DFT results

According to r2SCAN+rVV10, the (11-20) face of AuYZn4 [P6/mmm, hexagonal] (8.8 Å thick film) (remark: doubtful: it includes the strain energy of another functional's geometry) has a surface energy γ of 1.35 J/m^2. At the RPBE level, the (10-10) face of hexagonal B2Re [P63/mmc, hexagonal] (10.1 Å thick film) (remark: doubtful: it includes the strain energy of another functional's geometry) shows a surface energy γ of 3.01 J/m^2. At the PET-OMat-S (machine-learned potential) level, the (110) face of CsCl-type AlFe (6.0 Å thick film) shows a surface energy γ of 1.96 J/m^2. According to DFT-PBEsol, the (11-20) face of MoN2Zr [P-6m2, hexagonal] (5.9 Å thick film) has a surface energy γ of 2.38 J/m^2. At the DFT-r2SCAN level, the (11-20) face of ordered ZnS0.75Te0.25 [P3m1, trigonal] (3.9 Å thick film) (remark: doubtful: it includes the strain energy of another functional's geometry) shows a surface energy γ of 0.28 J/m^2. According to DFT-PBEsol, the (100) face of AsCaFe2P [I4mm, tetragonal] (7.7 Å thick film) (remark: doubtful: it includes the strain energy of another functional's geometry) has a surface energy γ of 1.93 J/m^2. At the DFT-PBE level, the (100) face of ordered Hf0.6Zr0.4N [C2/m, monoclinic] (18.6 Å thick film) shows a surface energy γ of 2.42 J/m^2. According to SevenNet-0 (machine-learned potential), the (010) surface of Al3Ga3As4Sb2 [Cm] (18.8 Å film) has a surface energy γ of 0.59 J/m^2. According to DFT-PBE, the (11-20) face of Co2GeLa [R-3m, rhombohedral] (4.0 Å thick film) (remark: doubtful: it includes the strain energy of another functional's geometry) has a surface energy γ of 1.35 J/m^2. According to PW91, the (10-10) face of N3Sc2Y [P-3m1, trigonal] (8.5 Å thick film) (remark: doubtful: it includes the strain energy of another functional's geometry) has a surface energy γ of 3.14 J/m^2. At the DFT-r2SCAN level, the (010) face of MoN2Ti3 [Imm2, orthorhombic] (4.1 Å thick film) shows a surface energy γ of 1.93 J/m^2. According to PBE+D3(BJ), the (11-20) face of AgAl [P-6m2, hexagonal] (4.5 Å thick film) (remark: doubtful: it includes the strain energy of another functional's geometry) has a surface energy γ of 1.41 J/m^2. According to DFT-PBEsol, the (100) face of AlLaTe3 [I-4m2, tetragonal] (6.6 Å thick film) has a surface energy γ of 0.55 J/m^2. According to DFT-PBEsol, the (11-20) face of AlN3ScY [P3m1, trigonal] (4.7 Å thick film) (remark: doubtful: it includes the strain energy of another functional's geometry) has a surface energy γ of 2.59 J/m^2. According to DFT-PBEsol, the (11-20) surface of ThCd2 [P6/mmm] (12.6 Å film) has a surface energy γ of 1.13 J/m^2. According to WC, the (001) face of rock salt CdO (16.3 Å thick film) (remark: doubtful: it includes the strain energy of another functional's geometry) has a surface energy γ of 0.63 J/m^2. Experimentally, CdO (Fm-3m) has a mean surface energy of 0.5 J/m² (rough surface enthalpy from heat of dissolution of powder, heat of solution calorimetry).